Task: estimate the rev-vdW-DF2 result for a (010)-oriented surface of AuSn3Sb [P21/c] (4.5-Å-thick slab) (remark: doubtful: it includes the strain energy of another functional's geometry).
Answer: surface energy 0.4 J/m^2

Q: What does TM give for a (0001)-oriented surface of Rh2Pt [P-3m1] (6.6-Å-thick slab)?
A: The surface energy is 2.8 J/m^2.

Task: estimate the HSE06 result for a (010)-oriented surface of BaCu2P4 [Fddd] (7.5-Å-thick slab) (remark: doubtful: it includes the strain energy of another functional's geometry).
Answer: surface energy 0.7 J/m^2

Task: estimate the PBEsol result for a (010)-oriented surface of CuMnBiSe3 [P21/m] (7.9-Å-thick slab) (remark: not the ground state).
Answer: surface energy 0.3 J/m^2

Q: What does PBEsol give for a (001)-oriented surface of Cu7GaAl4 [P-1] (12.6-Å-thick slab)?
A: The surface energy is 1.2 J/m^2.

Task: estimate the r2SCAN result for a (10-10)-oriented surface of Rb3HCl2 [P-3m1] (11.7-Å-thick slab).
Answer: surface energy 0.3 J/m^2

Q: What does HSE06 give for a (100)-oriented surface of Nb8Au [I4/mmm] (4.8-Å-thick slab) (remark: doubtful: it includes the strain energy of another functional's geometry)?
A: The surface energy is 2.8 J/m^2.

Q: What does LDA give for a (100)-oriented surface of LaNb2Al4 [I4/mmm] (14.0-Å-thick slab) (remark: doubtful: it includes the strain energy of another functional's geometry)?
A: The surface energy is 1.7 J/m^2.

Q: What does HSE12 give for a (010)-oriented surface of NaHgSe [C2/m] (8.0-Å-thick slab) (remark: doubtful: it includes the strain energy of another functional's geometry)?
A: The surface energy is 0.2 J/m^2.

Task: estimate the PET-OMat-S (machine-learned potential) result for a (10-10)-oriented surface of Sc2Pd3Al [P-3m1] (3.9-Å-thick slab).
Answer: surface energy 1.3 J/m^2

Q: What does r2SCAN give for a (100)-oriented surface of Y2ZrP3 [I4/mmm] (7.7-Å-thick slab)?
A: The surface energy is 1.5 J/m^2.

Task: estimate the r2SCAN result for the (100) surface of MgPtPd4 [Cmmm] (5.9 Å film).
Answer: surface energy 1.7 J/m^2

Task: estimate the optB88-vdW result for a (110)-oriented surface of In2HfCl2Br4 [C2/m] (11.7-Å-thick slab) (remark: doubtful: it includes the strain energy of another functional's geometry).
Answer: surface energy 0.2 J/m^2

Task: estimate the r2SCAN result for the (001) surface of Sr2Ga3 [Cmcm] (6.5 Å film).
Answer: surface energy 0.9 J/m^2

Q: What does vdW-DF-C09 give for a (110)-oriented surface of FePd3Cu [Cmcm] (7.6-Å-thick slab) (remark: doubtful: it includes the strain energy of another functional's geometry)?
A: The surface energy is 2.4 J/m^2.

Task: estimate the r2SCAN result for a (001)-oriented surface of NbVMo3 [Cmcm] (6.6-Å-thick slab).
Answer: surface energy 2.9 J/m^2